Simulation summary

1. the reaction Rh(acac)(CO)2* + H* → Rh(CO)2* + Hacac* on Rh(111) precovered with 5.1 H per nm², 1.57 nm² cell, Hacac: acetylacetone (enol), acac: acetylacetonate: harmonic transition-state theory on RPBE//rev-vdW-DF2 (remark: the barrier may be too low, as DFT didn't follow the whole path; DFT didn't follow the whole path; may be too fast, as any rise to the separated fragments isn't counted) log10 of the forward rate constant in site⁻¹ s⁻¹ at 200 °C and unit coverages -2.2, log10 of the forward rate constant in site⁻¹ s⁻¹ at 300 °C and unit coverages 0.4, log10 of the forward rate constant in site⁻¹ s⁻¹ at 400 °C and unit coverages 2.3
2. SiCl* + H* → HCl* + Si* step on the Si-terminated (111) facet of NiSi$_{2}$: harmonic transition-state theory on r²SCAN+rVV10//rev-vdW-DF2 (remark: the same calculation in rev-vdW-DF2 missed its lab check on barriers) log10 of the forward rate constant in site⁻¹ s⁻¹ at 200 °C and unit coverages -2.2, log10 of the forward rate constant in site⁻¹ s⁻¹ at 300 °C and unit coverages 0.5, log10 of the forward rate constant in site⁻¹ s⁻¹ at 400 °C and unit coverages 2.4, log10 of the site-normalized backward rate constant in s⁻¹ at unit coverages, 300 °C 8.4
3. the reaction AlH(N(CH3)3)* → AlH* + N(CH3)3* on Ru(0001): harmonic transition-state theory on r²SCAN+rVV10//rev-vdW-DF2 (remark: the same calculation in rev-vdW-DF2 missed its lab check on barriers) log10 of the forward rate coefficient in s⁻¹ at 200 °C -0.8, log10 of the forward rate coefficient in s⁻¹ at 300 °C 1.7, log10 of the forward rate coefficient in s⁻¹ at 400 °C 3.4, log10 of the site-normalized backward rate constant in s⁻¹ at unit coverages, 300 °C 5.8
4. splitting of surface-bound Mo(N(CH$_{3}$)$_{2}$)4 into the adsorbates Mo(CH$_{3}$NCH$_{2}$)(N(CH$_{3}$)$_{2}$)3 and H on the (110) face of molybdenum carrying 24.0 preadsorbed boron atoms per nm², 1.75 nm² cell: harmonic transition-state theory on optB88-vdW//rev-vdW-DF2 (remark: the same calculation in rev-vdW-DF2 missed its lab check on clean surfaces' barriers; the search may have missed a lower arrangement of the layer) log10 of the forward rate coefficient in s⁻¹ at 200 °C 4.3, log10 of the forward rate coefficient in s⁻¹ at 300 °C 5.8, log10 of the forward rate coefficient in s⁻¹ at 400 °C 6.9, log10 of the site-normalized backward rate constant in s⁻¹ at unit coverages, 300 °C -4.4, reactive sticking coefficient at 300 °C (log10) 0.0
5. CH$_{3}$C + O → CH$_{2}$C + OH reaction with all species adsorbed on Ir(111): harmonic transition-state theory on r²SCAN+rVV10//rev-vdW-DF2 (remark: the same calculation in rev-vdW-DF2 missed its lab check on barriers) log10 of the forward rate constant in site⁻¹ s⁻¹ at 200 °C and unit coverages -4.0, log10 of the forward rate constant in site⁻¹ s⁻¹ at 300 °C and unit coverages -1.1, log10 of the forward rate constant in site⁻¹ s⁻¹ at 400 °C and unit coverages 1.0, log10 of the site-normalized backward rate constant in s⁻¹ at unit coverages, 300 °C 2.5
6. the reaction SiI3OH* → SiI3* + OH* on Si-terminated tetragonal MoSi2(112): harmonic transition-state theory on RPBE//rev-vdW-DF2 (remark: only an estimate, as no saddle converged; further bonds break past the saddle; the reactant is unbound in this method, so this means little) log10 of the forward rate coefficient in s⁻¹ at 200 °C 11.5, log10 of the forward rate coefficient in s⁻¹ at 300 °C 11.8, log10 of the forward rate coefficient in s⁻¹ at 400 °C 12.0
7. *AlCl3I → *AlCl2I + *Cl on Al3Ta(110) (Al-terminated): harmonic transition-state theory on r²SCAN+rVV10//rev-vdW-DF2 (remark: the same calculation in rev-vdW-DF2 missed its lab check on barriers) log10 of the forward rate coefficient in s⁻¹ at 200 °C 4.4, log10 of the forward rate coefficient in s⁻¹ at 300 °C 5.9, log10 of the forward rate coefficient in s⁻¹ at 400 °C 6.9, log10 of the site-normalized backward rate constant in s⁻¹ at unit coverages, 300 °C -1.8
8. reaction Al(C2H5)2(acac)* → Al(C2H5)(acac)* + C2H5* on Al/Rh-terminated RhAl(110), acac: acetylacetonate: harmonic transition-state theory on r²SCAN+rVV10//rev-vdW-DF2 (remark: the same calculation in rev-vdW-DF2 missed its lab check on barriers; DFT didn't follow the whole path) log10 of the forward rate coefficient in s⁻¹ at 200 °C 8.7, log10 of the forward rate coefficient in s⁻¹ at 300 °C 9.3, log10 of the forward rate coefficient in s⁻¹ at 400 °C 9.7, log10 of the site-normalized backward rate constant in s⁻¹ at unit coverages, 300 °C 5.4, reactive sticking coefficient at 300 °C (log10) 0.0
9. cyclo[CH$_{2}$CH$_{2}$CH$_{2}$CH$_{2}$CH$_{2}$CH]* → cyclo[CH$_{2}$CH$_{2}$CH$_{2}$CH$_{2}$CHCH]* + H* on N/Ti-terminated TiN(100): harmonic transition-state theory on r²SCAN+rVV10//rev-vdW-DF2 (remark: the same calculation in rev-vdW-DF2 missed its lab check on barriers) log10 of the forward rate coefficient in s⁻¹ at 200 °C 1.3, log10 of the forward rate coefficient in s⁻¹ at 300 °C 3.4, log10 of the forward rate coefficient in s⁻¹ at 400 °C 4.9, log10 of the site-normalized backward rate constant in s⁻¹ at unit coverages, 300 °C 7.5